Calculated properties

[r2SCAN+rVV10] LaScC2 in Pm (remark: the magnetic order is undecided): magnetic moment per atom = 0.1 μB per atom
[r²SCAN] cubic PbPdSe in #198: G-modulus = 28 GPa, E = 75 GPa
[r²SCAN] NaMgIr4 in F-43m: computed energy band gap = 0.0 eV
[GGA-PBEsol] hexagonal MgMoN5ScV2 in #186: G-modulus = 158 GPa, E = 396 GPa
[r²SCAN] CuIr2O5 in P21: maximum magnetic moment on an individual atom = 0.51 μ_B, magnetisation μ0M = 0.14 T, magnitude of the spin polarisation P at the Fermi energy = 17 %, ferromagnetic stabilization energy relative to the lowest competing magnetic order = 18 meV per magnetic atom
[r²SCAN] Cs4NaPbNS3 in P1: cell volume per atom = 36 Å³ per atom
[r2SCAN+U] tetragonal molybdenum(IV) oxide: E_form = -2.1 eV per atom [experiment: formation enthalpy = -130 kcal/mol (tetragonal, TiO2 type, 298 K)]
[r²SCAN] Ca8Co3MnGa4As4O12 in P-42m: calculated density = 4.96 g/cm3, crystal binding energy relative to isolated atoms = 4.92 eV per atom, electronic density of states at the Fermi level N(EF) = 0.164 per eV per atom
[HSE06 fit to orders] monoclinic Fe3O4 (triiron tetraoxide) in #12, transition: Néel: Weiss temperature θ from exchange constants fitted to HSE06 spin-configuration energies = -818 K
[GGA-PBEsol] trigonal Co9Ni3ScSn9Zr8 in #157 (remark: the magnetic order is undecided): maximum magnetic moment on an individual atom = 0.47 μ_B, magnetisation μ0M = 0.05 T, magnitude of the spin polarisation P at the Fermi energy = 100 %, ferromagnetic stabilization energy relative to the lowest competing magnetic order = 2 meV per magnetic atom
[GGA-PBEsol] cubic AlCrCuTi in #216: calculated density = 5.97 g/cm3, formation energy ΔEcp relative to the most competing phases = 286 meV/atom, electronic density of states at the Fermi level N(EF) = 1.33 per eV per atom
[r²SCAN] rhombohedral Co2Fe6Hf2Sn3Ti3 in #166: G-modulus = 83 GPa, E = 205 GPa
[r2SCAN+rVV10] orthorhombic AgO5PRu in #52: computed energy band gap = 0.2 eV
[r²SCAN] trigonal AuMoN in #162: calculated density = 13.15 g/cm3, formation energy ΔEcp relative to the most competing phases = 33 meV/atom, crystal binding energy relative to isolated atoms = 4.94 eV per atom, electronic density of states at the Fermi level N(EF) = 0.28 per eV per atom
[r²SCAN] BaSrLaMnSiHF4 in R3m: G-modulus = 33 GPa, E = 84 GPa
[r²SCAN] orthorhombic F7InPd2 in #20: computed energy band gap = 1.8 eV
[r2SCAN+rVV10] triclinic MgNa4O6W in #2: E_form = -2.3 eV per atom
[r²SCAN] monoclinic ordered Sr0.4Ca0.6O in #12: E_form = -3.1 eV per atom
[r²SCAN] tetragonal B2Fe2NdY in #99: cell volume per atom = 17 Å³ per atom
[r²SCAN] orthorhombic Ba2CuTe3 in #62: cell volume per atom = 35 Å³ per atom
[r²SCAN] monoclinic CdSe4Ti2 in #12 (remark: the magnetic order is undecided): maximum magnetic moment on an individual atom = 0.81 μ_B, magnetisation μ0M = 0.15 T, magnitude of the spin polarisation P at the Fermi energy = 99 %, ferromagnetic stabilization energy relative to the lowest competing magnetic order = 2 meV per magnetic atom
[r²SCAN] nickeline (NiAs) in P63/mmc: G-modulus = 58 GPa, E = 154 GPa
[r2SCAN+rVV10] hexagonal AsClTe in #186: G-modulus = 17 GPa, E = 43 GPa
[r2SCAN+U] Fe2O(AsO4) in Pnma: magnetic moment per atom = 0.0 μB per atom
[r²SCAN] tetragonal InSnTa2V4 in #123: magnetic moment per atom = 0.0 μB per atom
[r²SCAN] LuOsPd in P1: calculated density = 14.83 g/cm3, formation energy ΔEcp relative to the most competing phases = 81 meV/atom, crystal binding energy relative to isolated atoms = 6.12 eV per atom, electronic density of states at the Fermi level N(EF) = 0.67 per eV per atom
[r²SCAN] tetragonal Cu2GaMn6 in #139: G-modulus = 54 GPa, E = 136 GPa
[r2SCAN+rVV10] ZrS3 in P21/m: calculated density = 3.72 g/cm3, crystal binding energy relative to isolated atoms = 5.24 eV per atom [experiment: density = 3.66 g/cm³ (monoclinic, 298 K)]
[r²SCAN] monoclinic BaCs2Se5Ti in #4, gap: HSE06, wavelength: 589, thickness: 500: computed EP at the smallest direct gap = 0.00 eV
[r²SCAN] orthorhombic CuNiSi2V2 in #31: maximum magnetic moment on an individual atom = 1.00 μ_B, magnetisation μ0M = 0.00 T, magnitude of the spin polarisation P at the Fermi energy = 0.00 %, ferromagnetic stabilization energy relative to the lowest competing magnetic order = -15 meV per magnetic atom
[r²SCAN] triclinic GeMo9 in #2: calculated density = 10.05 g/cm3, formation energy ΔEcp relative to the most competing phases = 60 meV/atom, electronic density of states at the Fermi level N(EF) = 0.52 per eV per atom
[r²SCAN] monoclinic BaNiTe3 in #14: calculated density = 5.99 g/cm3, formation energy ΔEcp relative to the most competing phases = 33 meV/atom, crystal binding energy relative to isolated atoms = 3.65 eV per atom, electronic density of states at the Fermi level N(EF) = 0.30 per eV per atom